Formula	Symmetry	Functional	Result
tetragonal Tb2CdGe2	P4/mbm	r²SCAN	E_f -0.83 eV atom⁻¹
tetragonal Pr2BiO2	I4/mmm	r²SCAN	optical dielectric constant (real part, 633 nm) 1.9; optical dielectric constant (imaginary part, 633 nm) 0.37